At the DFT-PBEsol level, Heusler FeCo2Ge shows an elastic modulus C44 of 122.8 GPa, a largest local magnetic moment (spin contribution) of 2.792 μB, an isotropic Poisson ratio (VRH) of 0.348, a longitudinal sound velocity vl (polycrystalline) of 5.769 km s⁻¹, a speed of sound (shear waves, polycrystal) of 2.784 km s⁻¹ and a Debye temperature ΘD from the average sound velocity of 415.6 K.
At the PET-OMat-S (machine-learned potential) level, V2Pd [P4/nmm] shows an elastic modulus C44 of 48.00 GPa, a frequency of the highest optical mode at Γ in the computed cell of 306.9 1/cm, an isotropic Poisson ratio (VRH) of 0.382, a longitudinal sound velocity vl (polycrystalline) of 5.332 km s⁻¹, a speed of sound (shear waves, polycrystal) of 2.333 km s⁻¹ and a Debye temperature ΘD from the average sound velocity of 324.7 K.
According to MACE-MPA-0 (machine-learned potential), MgTaAu2 [P4/mmm] has an elastic modulus C44 of 80.47 GPa, a frequency of the highest optical mode at Γ in the computed cell of 248.0 1/cm, an isotropic Poisson ratio (VRH) of 0.335, a longitudinal sound velocity vl (polycrystalline) of 3.601 km s⁻¹, a speed of sound (shear waves, polycrystal) of 1.794 km s⁻¹ and a Debye temperature ΘD from the average sound velocity of 230.9 K.
At the MACE-MPA-0 (machine-learned potential) level, ScTiCuAl3 [P3m1] (1 + 1 superlattice) shows an elastic modulus C44 of 65.86 GPa, a frequency of the highest optical mode at Γ in the computed cell of 405.6 1/cm, an isotropic Poisson ratio (VRH) of 0.203, a longitudinal sound velocity vl (polycrystalline) of 6.577 km s⁻¹, a speed of sound (shear waves, polycrystal) of 4.015 km s⁻¹ and a Debye temperature ΘD from the average sound velocity of 520.4 K.
According to MACE-MPA-0 (machine-learned potential), Cu2CrSbTe4 [R-3m] (1:1 superlattice) has an elastic modulus C44 of 1.52 GPa and an isotropic Poisson ratio (VRH) of 0.402.
According to DFT-PBEsol, ordered Hg0.75Zn0.25Se0.25S0.25Te0.5 [P3m1] (1:1 superlattice) has an elastic modulus C44 of 12.67 GPa, a frequency of the highest optical mode at Γ in the computed cell of 258.9 1/cm, an isotropic Poisson ratio (VRH) of 0.360, a longitudinal sound velocity vl (polycrystalline) of 3.071 km s⁻¹, a speed of sound (shear waves, polycrystal) of 1.437 km s⁻¹ and a Debye temperature ΘD from the average sound velocity of 156.5 K.
According to PET-OMat-S (machine-learned potential), Zr2V3W [R-3m] has an elastic modulus C44 of 18.83 GPa, an isotropic Poisson ratio (VRH) of 0.420, a longitudinal sound velocity vl (polycrystalline) of 4.443 km s⁻¹, a speed of sound (shear waves, polycrystal) of 1.652 km s⁻¹ and a Debye temperature ΘD from the average sound velocity of 216.6 K.
According to PET-OMat-S (machine-learned potential), MoWFe2Pt4 [P4/mmm] (1 + 1 superlattice) has an elastic modulus C44 of 124.4 GPa, an isotropic Poisson ratio (VRH) of 0.281, a longitudinal sound velocity vl (polycrystalline) of 4.726 km s⁻¹, a speed of sound (shear waves, polycrystal) of 2.607 km s⁻¹ and a Debye temperature ΘD from the average sound velocity of 352.4 K.
According to SevenNet-0 (machine-learned potential), AlB2-type YB2 [P6/mmm] has an elastic modulus C44 of 114.6 GPa, an isotropic Poisson ratio (VRH) of 0.211, a longitudinal sound velocity vl (polycrystalline) of 7.594 km s⁻¹, a speed of sound (shear waves, polycrystal) of 4.593 km s⁻¹ and a Debye temperature ΘD from the average sound velocity of 656.9 K.
At the MACE-MPA-0 (machine-learned potential) level, FePdNi4 [P-3m1] (1:1 superlattice) shows an elastic modulus C44 of 72.58 GPa, an isotropic Poisson ratio (VRH) of 0.320, a longitudinal sound velocity vl (polycrystalline) of 5.717 km s⁻¹, a speed of sound (shear waves, polycrystal) of 2.941 km s⁻¹ and a Debye temperature ΘD from the average sound velocity of 427.4 K.
At the r²SCAN+rVV10 level, FeIr2Co [P4/mmm] (remark: doubtful) shows an elastic modulus C44 of 147.2 GPa, a frequency of the highest optical mode at Γ in the computed cell of 250.0 1/cm, an orbital moment of the most magnetic element of 0.068 μB, an isotropic Poisson ratio (VRH) of 0.261, a longitudinal sound velocity vl (polycrystalline) of 4.387 km s⁻¹ and a speed of sound (shear waves, polycrystal) of 2.496 km s⁻¹.
At the PET-OMat-S (machine-learned potential) level, TiCu2 [P6/mmm] shows an elastic modulus C44 of 37.57 GPa, a frequency of the highest optical mode at Γ in the computed cell of 236.0 1/cm, an isotropic Poisson ratio (VRH) of 0.306, a longitudinal sound velocity vl (polycrystalline) of 5.450 km s⁻¹, a speed of sound (shear waves, polycrystal) of 2.884 km s⁻¹ and a Debye temperature ΘD from the average sound velocity of 405.9 K.